At the HSE level, the Nb_Mg defect in magnesium oxide (space group Fm-3m, cubic) (charge +1, spin 1, about D4h symmetry, nucleus: Nb with 6 O at 2.11 to 2.18 Å, part of the defect and with the most spin) (remark: transition-metal guests' couplings missed their lab check; much of the isotropic part may be the PAW potential's error; the PAW potential put a test molecule's isotropic part far off; the orbital term is left out, and may be large) shows an isotropic hyperfine parameter a(⁹³Nb) of -251 MHz.

According to HSE, Sr/Nb co-substituted Pca2₁ HfO2 (Sr on 3.12% of cation sites, Nb on 6.25% of cation sites) (stress-free, one quasi-random Hf29Nb2SrO64 cell) has a ⟨ε^S⟩, static relative permittivity of 22.5, a κ along the long axis a (static, fixed strain) of 19.7, a static dielectric constant along b at fixed strain of 24.8 and a low-frequency dielectric constant along [001], the polar axis, at constant strain of 23.0.

At the r2SCAN ΔSCF on HSE06 geometries level, a Hf atom (bonded to 5 O at 2.03 to 2.37 Å and 1 N at 2.12 Å; bonded to the added N; 0.5 Å into the amorphous HfO2 from the interface) at an O vacancy with added N (charge -1; at the interface) in a stack of amorphous In2O3 with an amorphous HfO2 overlayer (remark: atoms' shifts narrowly missed their lab check; one small model of the interface; the frozen core made Hf's shifts 21% too large in test molecules) shows a Hf 4f binding energy shift relative to the average inside the defect-free amorphous HfO2 of -0.74 eV.

At the binary-encounter-Bethe (BEB) theory on G0W0 levels//ωB97X-D3(BJ) level, gaseous SiMe3I (name: iodotrimethylsilane) (remark: not checked against measurements) shows an electron kinetic energy at the ionisation cross-section peak (E_peak) of 63 eV.

According to LAK on r2SCAN geometries, an O atom (bonded to 2 In and 2 Ga; 3.65 Å from the defect) at an O vacancy (charge +2; the missing O was bonded to 1 In and 2 Ga; nearest metals In at 2.2 Å, Ga at 2.4 Å, Ga at 3.2 Å, In at 3.7 Å and Ga at 3.8 Å) in amorphous In-Ga-Zn-O (In:Ga:Zn = 3:2:1) (remark: such values missed their lab check; a learned potential made the glass) has an electric quadrupole coupling constant C_Q of the O-17 nucleus of 2.66 MHz.

According to r²SCAN, H_i–Si_C in 4H-silicon carbide (on the quasi-cubic site of C, net spin 0 μB at charge +1 and 1 μB at charge 0, in a metastable form at charge 0) (remark: one charge is never the lowest (negative U)) has a mass-weighted structural difference ΔQ = (Σ mi ΔR_i²)^½ between charge states +1 and 0 of 0.91 amu^½ Å and a largest shift in atomic position between the relaxed +1 and 0 charge states of 0.32 Å.

According to rev-vdW-DF2, the reaction NiCpN* → NiN* + (Cp)* on Al-terminated Ni2Al3(10-11) (remark: this method missed its lab check; the surface itself rearranges; only an estimate, as no saddle converged; further bonds break past the saddle) has an activation energy (Ea) relative to the adsorbed reactant state of 0.93 eV.

According to r²SCAN, an O atom (bonded to 1 Ga and 3 Zn; 2.81 Å from the defect) at an O vacancy holding one H (charge +1; as H on metal; the missing O was bonded to 1 Ga and 2 Zn; nearest metals Ga at 1.7 Å, Zn at 1.9 Å, Zn at 2.1 Å, Ga at 3.2 Å and Zn at 3.2 Å) in amorphous Ga-Zn oxide (Ga:Zn = 1:5) (remark: not checked against measurements; a learned potential made the glass; without the cell's charged background, about 0.2 eV higher per unit of positive charge; with the core hole its sign may differ) has an O 1s binding energy shift in the initial-state approximation, relative to the O mean in the pristine film of 0.44 eV and an initial-state O 1s core-level binding energy shift relative to the same atom in the defect-free structure of 0.17 eV.

At the rev-vdW-DF2 on r2SCAN+rVV10 geometries level, the reaction P-O + HCl → P-Cl + H-O of one molecule with one P-O bond in borophosphosilicate glass with three B and two P to 14 Si (modelled as Si28B6P4O75) (mean over 3 typical bonds) (remark: the same calculation in r2SCAN+rVV10 missed its lab check on reaction energies; the glass is a bond-switching model) shows a ΔE_rxn (vs. free molecule + empty glass, negative = favourable) of 0.55 eV.

According to r²SCAN, magnesium and tungsten co-doped ZrO2, antipolar orthorhombic phase (Pbca), at 3.12% and 3.12% of cation sites, respectively (stress-free, one quasi-random Zr30MgWO64 cell) (remark: not checked against measurements) has an energy relative to the polar orthorhombic Pca2_1 phase of -9.0 meV per formula unit.

At the TASK on r2SCAN geometries level, GaAlAs2 (P-4m2) with Mg on 6.25% of the Al sites (6.8×10²⁰ cm⁻³) (ordered alloy, periodic array of neutral dopants, at the undoped r2SCAN lattice, no spin-orbit coupling) (remark: not checked against measurements) shows a number of mobile holes per impurity atom of 1.

According to PBEsol on HSE06 geometries, the Al_Y defect in bixbyite yttrium oxide (charge +1, spin 1/2, on the Y site with 6 O at a mean 2.28 Å, about C1 symmetry, nucleus: Y with 6 O at 2.23 to 2.39 Å, 2.23 Å from the atom with the most spin) has a spin density integrated over the atom's Voronoi cell of -0.011 electrons.

At the r2SCAN+rVV10 level, the etch step (*N)(*O)2Si(NH2) + HF(g) + HF(g) → (*N)(*O)SiF(NH2) + *OH + HF(g) (HF breaking the Si-O back bond, with a second HF as the proton's relay) on amorphous Si2N2O surface with 1.7 NH2/nm², 3.4 OH/nm² and 3.4 NH/nm² (at the Si that starts bonded to O at 1.63, O at 1.64, N at 1.71 and N at 1.72 Å, whose 1.63 Å bond breaks, 1.18 nm² cell) (remark: this method missed its lab check on barriers; a better way to the gas may need less; a higher saddle may lie on the way; its edge-sharing tetrahedra may be unusually reactive; one patch of a glass that a learned potential made; one site of one small amorphous model; the surface is metastable, as it has a lower form) shows an overall activation barrier including desorption (largest uphill energy difference from any state to a later one) of 1.40 eV.

At the r2SCAN+rVV10 level, wurtzite AlN with Mg on 12.5% of the cation sites and W on 4.17% of the cation sites (stress-free, one quasi-random Al40Mg6W2N48 cell, lowest unconstrained path found for polarization reversal in 48 formula units) (remark: not checked against measurements) shows a polarization switching barrier of 73.6 meV per formula unit.

At the HISS level, the V_O defect in rutile titanium dioxide (net spin 0 μB at charge +2 and 1 μB at charge +1) (remark: depends on the cell's size; the host also self-traps holes; from an extrapolated curve; such barriers missed their lab check, and real ones can be far lower) shows a nonradiative hole capture barrier in the Marcus approximation, charge state +1 before capture of 1.12 eV.

According to transition-state theory with Eckart tunneling on ωB97M-V//ωB97X-D3(BJ), the gas-phase formation of SiCl3CH3 and InH(CH3)2 from SiHCl3 and In(CH3)3 via ligand exchange (remark: not checked against measurements) has a log₁₀ reaction probability per collision (100 °C, high-pressure limit) of -19.3, a log₁₀ reaction probability per collision (200 °C, high-pressure limit) of -16.6, a log₁₀ reaction probability per collision (300 °C, high-pressure limit) of -14.8 and a log₁₀ reaction probability per collision (400 °C, high-pressure limit) of -13.5.

According to LAK ΔSCF on r2SCAN geometries, a Zn atom (with a share of the trapped electrons; neighbours O at 1.98, 2.02 and 2.10 Å; nearest metal In at 2.72 Å; 4.08 Å from the defect) at interstitial H (charge -1; as a hydroxyl; nearest metals Zn at 2.5 Å, Zn at 2.6 Å, Zn at 2.7 Å, In at 2.9 Å and Zn at 3.2 Å) in a-In-Zn-O (cation ratio In:Zn = 1:1) (remark: not checked against measurements; a learned potential made the glass; it may ionize in a larger cell; metals trap two of the electrons, and in HSE06 such forms are almost never as stable as charge +1; without the cell's charged background, about 0.2 eV higher per unit of positive charge) has a Zn 2p chemical shift in binding energy, referenced to the average of all Zn sites in the defect-free film of -0.30 eV.

According to ωB97M-V/SMD//B3LYP-D4, the third transition state in the aqueous cleavage of the Si-N bond of Si(NH2)(OH)2-N(SiH3)2 (a cluster model of silicon nitride) by F⁻ with NH4⁺ (3 further explicit waters, etchant at 1 mol/L, its parts already together, associative path; at this point: H transfer) has a WBI(Si–N_leaving) of 0.47, a charge of the central Si in Knizia's intrinsic atomic orbital scheme of 1.81 e and an IAO charge on the leaving N of -1.21 e.

According to PBEsol on r2SCAN geometries, vacancy-mediated migration of germanium in titanium monosilicide (space group Pnma, orthorhombic) (on Si's site, paired with a vacancy of Si, axes b < c < a) (remark: not checked against measurements; activation energies built on it missed their lab check) has an Em along [100] of 3.08 eV, an Em (3D), upper bound of 3.11 eV and a highest saddle-point energy for solute jumps, relative to the most stable solute–vacancy pair of 2.69 eV.

According to r2SCAN+rVV10//rev-vdW-DF2, CHOH* → HCO* + H* on the Al-terminated NiAl(100) surface (remark: not checked against measurements) has a ΔE_rxn (species adsorbed separately) of -1.54 eV.

At the PBEsol ΔSCF on r2SCAN+rVV10 geometries level, an N atom (in C7H11NZr; bonded to 2 C and Zr; accepting an H bond from O) of the adsorbed product of the step O-H* + O-Zr(C5H5)(NMe2)2* → (O)2Zr(C5H5)(NMe2)* + HNMe2 (earlier: ZrCp(NMe2)3 binds at O-H and loses NMe2 as HNMe2) on hydroxyl-terminated α-Al2O3(0001) at a bridging OH coverage of 15.3 nm⁻² (coverage 0.73 per nm²) (remark: not checked against measurements; the product may have lower forms) shows a shift in N 1s binding energy from N bonded to 2 C and Zr in gas-phase ZrCp(NMe2)3 (mean over 3 atoms) of -1.29 eV.

According to HISS, Si on C's site near the interface of SiO2 on the polar faces of 4H-SiC (model 3) (5.8 Å into the 4H-SiC from interface 2, the C face, (000-1), of 4H-SiC against SiO2, at a site bonded to 4 Si, Fermi level at the VBM of 4H-SiC, against Si and graphite) (remark: one site in one model; not checked against measurements) has an E^f (q = +2) of 4.34 eV, an E^f (q = +1) of 4.12 eV and an E^f (q = 0) of 4.60 eV.

According to DFT-LDA, ZrO2 in the tetragonal P42/nmc structure with Gd replacing 12.5% of the cations, charge-balanced by vacancies on 3.12% of the O sites (clamped to the polar phase's (001) plane at -2% biaxial strain, in its own lowest orientation, one quasi-random Zr28Gd4O62 cell) (remark: the same calculation in r2SCAN+rVV10 missed its lab check) has a total energy referenced to the monoclinic film of -75.0 meV per formula unit.

At the LAK on r2SCAN geometries level, an O atom (bonded to 1 Ga and 2 Zn; 2.35 Å from the defect) at interstitial H (charge +1; as a hydroxyl; nearest metals Ga at 2.5 Å, Zn at 2.6 Å, Zn at 2.7 Å, Ga at 2.8 Å and Zn at 3.0 Å) in a-Ga-Zn-O (cation ratio Ga:Zn = 1:2) (remark: such values missed their lab check; a learned potential made the glass; includes a lasting rearrangement of the glass; the sign means little, as η is near 1) shows an electric quadrupole coupling constant C_Q of the O-17 nucleus of -3.64 MHz.